Computed values

In2HgTe2 [P21/m] | r2SCAN meta-GGA | elastic Debye temperature θ<sub>D</sub> 100.6 K
In5AsSb4 [Imm2] | DFT (PBEsol) | elastic Debye temperature θ<sub>D</sub> 201.4 K
GaB<sub>4</sub>As<sub>5</sub> [Cm, #8] | PET-MAD-S 1.6 (machine-learned potential) | elastic Debye temperature θ<sub>D</sub> 561.2 K
CaIrO3-type MgSiO<sub>3</sub> | DFT (PBEsol) | elastic Debye temperature θ<sub>D</sub> 899.3 K; vs experiment: MgSiO3 (enstatite, Pbca): Debye temperature = 731 K (298 K, from elastic constants, from room-temperature elastic moduli)
Zn<sub>6</sub>Te<sub>5</sub>Se [Cm, #8] | PET-MAD-S 1.6 (machine-learned potential) | elastic Debye temperature θ<sub>D</sub> 229.9 K
Na<sub>2</sub>In<sub>2</sub>OSe<sub>3</sub> [C2, #5] | HSE06 hybrid DFT | elastic Debye temperature θ<sub>D</sub> 179.8 K
ScGa5N6 [P-4m2] | DFT (PBEsol) | elastic Debye temperature θ<sub>D</sub> 545.2 K
RbKCdTe<sub>2</sub> [I-4m2, #119] | DFT (PBEsol) | elastic Debye temperature θ<sub>D</sub> 104.0 K
CdZnSnSe<sub>4</sub> [I-4, #82] | DFT (PBEsol) | elastic Debye temperature θ<sub>D</sub> 203.1 K
LaTe2 [Pmmn] | DFT (PBEsol) | elastic Debye temperature θ<sub>D</sub> 219.5 K
GaTaO<sub>4</sub> [C2/m, #12] | DFT (PBEsol) | elastic Debye temperature θ<sub>D</sub> 444.8 K
CaMo<sub>2</sub>O<sub>4</sub> [I4<sub>1</sub>/amd, #141] | DFT (PBEsol) | elastic Debye temperature θ<sub>D</sub> 395.0 K
Nb4Mo3Ni [Pmmm] | DFT (PBEsol) | elastic Debye temperature θ<sub>D</sub> 376.8 K
Sc<sub>2</sub>Zn<sub>2</sub>Sn [Cmmm, #65] | HSE06 hybrid DFT | elastic Debye temperature θ<sub>D</sub> 342.7 K
ScGaIn<sub>2</sub>S<sub>6</sub> [Pm, #6] | DFT (PBEsol) | elastic Debye temperature θ<sub>D</sub> 242.0 K
Cu<sub>2</sub>IrGa [P4/mmm, #123] | DFT (PBEsol) | elastic Debye temperature θ<sub>D</sub> 362.7 K